## Al₂SeS, 2D slab
HSE06@PBE results
remark: doubtful
CBM depth below vacuum: 3.7 eV

## sphalerite (ZnS)
PBEsol+U results
calculated Eg: 2.5 eV
experimental value: band gap 3.6 eV (sphalerite, at Γ)

## HfWO₄ (I4̄m2, no. 119)
RPBE+U results
calculated Eg: 0.0 eV

## VSeTe (P6̄m2, no. 187), under biaxial strain of -2.4% in the (0001) plane
rev-vdW-DF2 results
calculated Eg: 0.0 eV